Computed values

A C atom (in C4H12NSi; bonded to 3 H and N; one of 2 alike) of reacted SiMe2(NMe2)2 (split into C4H12NSi (on Hf and O) and C2H6N (on Hf)) on pristine monoclinic HfO2(-111) (coverage 0.76 × 10¹⁴ cm⁻²) was studied in PBEsol ΔSCF on r2SCAN+rVV10 geometries (remark: not checked against measurements; other products may be lower), where its core-level C 1s binding-energy shift (relative to C bonded to 3 H and N in gaseous SiMe2(NMe2)2) equals 0.22 eV.
Within r2SCAN ΔSCF on r2SCAN+rVV10 geometries, a C atom (in a molecule with no bond to the surface; bonded to 3 F and C) of intact adsorbed CF3COOH on (2×1)-reconstructed Si(100) surface with one Si–OH and one Si–H per dimer, all Si–OH on the same side of the row (coverage 0.85 × 10¹⁴ cm⁻²) (remark: not checked against measurements; the surface is metastable, as it has a lower form; at best metastable, as a reacted form is lower; less sure, as electrons probably drifted into a level that the hole pulls down) is found to have a core-level C 1s binding-energy shift (relative to C bonded to 3 F and C in gaseous CF3COOH) of -1.63 eV and a final-state (screening) part of the C 1s shift (relative to C bonded to 3 F and C in gaseous CF3COOH) of -1.34 eV.
Within PBEsol ΔSCF on r2SCAN+rVV10 geometries, a C atom (bonded to 3 H and C; one of 2 alike) of intact adsorbed iPrOH on clean Mo(110) surface (coverage 0.89 × 10¹⁴ cm⁻²) (remark: not checked against measurements; the hole is probably overscreened in this small cell) is found to have a core-level C 1s binding-energy shift (relative to C bonded to 3 H and C in gaseous iPrOH, a mean over 2 such atoms, after adding the adsorbate-free surface's work function) of -0.50 eV.
A C atom (bonded to 3 H and C; one of 2 alike) of intact adsorbed acetone on pristine monoclinic ZrO2(-111) (coverage 0.75 × 10¹⁴ cm⁻²) was studied in r2SCAN ΔSCF on r2SCAN+rVV10 geometries (remark: not checked against measurements; a bond of the surface opens), where its core-level C 1s binding-energy shift (relative to C bonded to 3 H and C in gaseous acetone) equals -1.69 eV, its initial-state part of the C 1s shift (relative to C bonded to 3 H and C in gaseous acetone) equals -0.35 eV and its final-state (screening) part of the C 1s shift (relative to C bonded to 3 H and C in gaseous acetone) equals -1.34 eV.
A C atom (in C12H15HfO; bonded to 3 H and C; one of 2 alike) of the adsorbed product of the step O-Hf(MeCp)2(OMe)* + H2O → O-Hf(MeCp)2(OH)* + MeOH (earlier: Hf(MeCp)2Me(OMe) binds at O-H and loses Me as CH4) on hydroxylated α-cristobalite SiO2(101) (single silanols, 4.9 OH/nm²) (coverage 0.61 × 10¹⁴ cm⁻²) was studied in r2SCAN ΔSCF on r2SCAN+rVV10 geometries (remark: not checked against measurements; the product may have lower forms), where its core-level C 1s binding-energy shift (relative to C bonded to 3 H and C in gaseous Hf(MeCp)2Me(OMe)) equals 0.19 eV.
A C atom (in C9H24HfN3; bonded to 2 H, N and C; one of 3 alike) of reacted Hf(NEtMe)4 (split into C9H24HfN3 (on Al and N) and C3H8N (on Al)) on bare (10-10) face of AlN (coverage 0.59 × 10¹⁴ cm⁻²) was studied in PBEsol ΔSCF on r2SCAN+rVV10 geometries (remark: not checked against measurements; other products may be lower), where its core-level C 1s binding-energy shift (relative to C bonded to 2 H, N and C in gaseous Hf(NEtMe)4) equals -0.03 eV.
A C atom (bonded to 3 H and N; one of 8 alike) of intact adsorbed Hf(NMe2)4 on clean (0001) surface of β-Si3N4 (coverage 0.67 × 10¹⁴ cm⁻²) was studied in PBEsol ΔSCF on r2SCAN+rVV10 geometries (remark: not checked against measurements; the surface is metastable, as it has a lower form; partly dissociated, with a bond stretched by over 18%), where its core-level C 1s binding-energy shift (relative to C bonded to 3 H and N in gaseous Hf(NMe2)4, a mean over 8 such atoms) equals 0.34 eV.
A C atom (bonded to 2 H, N and C; one of 3 alike) of intact adsorbed NEt3 on hydroxylated anatase TiO2(001), with 4.7 terminal OH per nm² (coverage 0.78 per nm²) was studied in HSE06 ΔSCF on r2SCAN+rVV10 geometries (remark: not checked against measurements; the real surface's full reconstruction is left out; at best metastable, as a reacted form is lower), where its core-level C 1s binding-energy shift (relative to C bonded to 2 H, N and C in gaseous NEt3) equals -0.22 eV.
A C atom (in C5H5; bonded to H and 2 C, and to Ti of the surface; one of 2 alike) of reacted NiCp2 (split into C5H5Ni (on N) and C5H5 (on Ti)) on bare (100) face of TiN (coverage 0.86 × 10¹⁴ cm⁻²) was studied in RPBE ΔSCF on r2SCAN+rVV10 geometries (remark: not checked against measurements; other products may be lower), where its core-level C 1s binding-energy shift (relative to C bonded to 4 H in gaseous CH4, after adding the adsorbate-free surface's work function) equals -4.17 eV.
A C atom (bonded to H, C and 2 Co, and to Ir of the surface) of intact adsorbed dicobalt hexacarbonyl tert-butylacetylene on Ir(111) slab with a p(2×2) array of O adatoms in threefold fcc positions (¼ monolayer) (coverage 0.98 × 10¹⁴ cm⁻²) was studied in PBEsol ΔSCF on r2SCAN+rVV10 geometries (remark: not checked against measurements; at best metastable, as a reacted form is lower), where its core-level C 1s binding-energy shift (relative to C bonded to H, C and 2 Co in gaseous CCTBA, after adding the adsorbate-free surface's work function) equals -0.16 eV.
Within r2SCAN ΔSCF on r2SCAN+rVV10 geometries, a C atom (in CH2; bonded to 2 H, and to 3 Ta of the surface) of reacted SiMe3(NMe2) (split into C4H12NSi (on Ta), CH2 (on Ta) and H (on Ta)) on bare θ-TaN(0001), ending in Ta (coverage 1.12 × 10¹⁴ cm⁻²) (remark: not checked against measurements; the surface is metastable, as it has a lower form; other products may be lower) is found to have a core-level C 1s binding-energy shift (relative to C bonded to 3 H and Si in gaseous SiMe3(NMe2), after adding the adsorbate-free surface's work function) of -1.28 eV, an initial-state part of the C 1s shift (relative to C bonded to 3 H and Si in gaseous SiMe3(NMe2), after adding the adsorbate-free surface's work function) of 2.45 eV and a final-state (screening) part of the C 1s shift (relative to C bonded to 3 H and Si in gaseous SiMe3(NMe2), after adding the adsorbate-free surface's work function) of -3.73 eV.
Within RPBE ΔSCF on r2SCAN+rVV10 geometries, a C atom (bonded to 2 H and 2 C; one of 2 alike) of intact adsorbed BuNH2 on clean Ru(0001) surface (coverage 0.99 × 10¹⁴ cm⁻²) (remark: not checked against measurements) is found to have a core-level C 1s binding-energy shift (relative to C bonded to 2 H and 2 C in gaseous BuNH2, a mean over 2 such atoms, after adding the adsorbate-free surface's work function) of -0.77 eV.
Within PBEsol ΔSCF on r2SCAN+rVV10 geometries, a C atom (bonded to 3 H and N; one of 6 alike) of intact adsorbed HfCp(NMe2)3 on bare InP(110) (coverage 0.68 per nm²) (remark: not checked against measurements) is found to have a core-level C 1s binding-energy shift (relative to C bonded to 3 H and N in gaseous HfCp(NMe2)3) of 0.38 eV.